Calculated properties

* bond-breaking step CH<sub>3</sub>CH<sub>2</sub>I* → CH<sub>3</sub>CHI* + hydrogen adatom on rhodium (111) with a preadsorbed CO density of 9.9 nm⁻², 1.01 nm² surface supercell: optB88-vdW//rev-vdW-DF2 (remark: the same calculation in rev-vdW-DF2 missed its lab check on clean surfaces' barriers) reaction barrier measured from the adsorbed reactant 1.39 eV, E<sub>TS</sub> − E(gas-phase reactant) 0.46 eV
* HfI* -> Hf* + I* on Hf/N-terminated HfN (100): rev-vdW-DF2 (remark: this method missed its lab check; the top lies below the separated reactants or products) reaction barrier measured from the adsorbed reactant 0.48 eV
* the reaction (CH3)2NNH2* → N(CH3)2* + NH2* on Ir(111) precovered with 7.8 CO per nm², 1.03 nm² cell: RPBE//rev-vdW-DF2 (remark: the layer rearranges into a higher form than its reference, and a lower one may exist; the reactant is unbound in this method, so this means little) reaction barrier measured from the adsorbed reactant 0.92 eV
* reaction Ni(PF<sub>3</sub>)<sub>4</sub>* → Ni(PF<sub>3</sub>)<sub>3</sub>* + PF<sub>3</sub>* on Al/Ni-terminated NiAl(110) precovered with 7.3 CH<sub>3</sub> per nm², 1.64 nm² surface supercell: optB88-vdW//rev-vdW-DF2 (remark: the same calculation in rev-vdW-DF2 missed its lab check on clean surfaces' barriers) reaction barrier measured from the adsorbed reactant 1.26 eV, E<sub>TS</sub> − E(gas-phase reactant) 0.56 eV, coverage-induced shift of the transition-state energy from its clean-surface value, both relative to the gas phase -0.01 eV
* SiH<sub>3</sub>N(CH<sub>3</sub>)<sub>2</sub>* → N(CH<sub>3</sub>)<sub>2</sub>* + SiH<sub>3</sub>* on Si-terminated CoSi<sub>2</sub>(111) with 3.6 CO nm⁻² preadsorbed, 1.12 nm² surface supercell: RPBE//rev-vdW-DF2 (remark: a lower path may have been missed; the reactant is unbound in this method, so this means little) reaction barrier measured from the adsorbed reactant 0.78 eV
* reaction Mo((CH3)3CN)2(N(CH3)2)2* → Mo(CH3C(CH2)(CH3)N)((CH3)3CN)(N(CH3)2)2* + H* on Mo(321) precovered with 1.8 (CH3)3CN per nm², 1.67 nm² surface supercell: optB88-vdW//rev-vdW-DF2 (remark: the same calculation in rev-vdW-DF2 missed its lab check on clean surfaces' barriers; it may split as it lands) reaction barrier measured from the adsorbed reactant 0.74 eV
* *RuF5 → *RuF4 + *F on Ru(0001) predosed with oxygen to 9.8 atoms nm⁻², 1.02 nm² cell: RPBE//rev-vdW-DF2 reaction barrier measured from the adsorbed reactant 1.67 eV, E<sub>TS</sub> − E(gas-phase reactant) 0.85 eV
* SiClI* → SiI* + Cl* on the Ni/Si-terminated NiSi(010) surface (lattice parameters b < a < c): rev-vdW-DF2 (remark: this method missed its lab check) reaction barrier measured from the adsorbed reactant 0.61 eV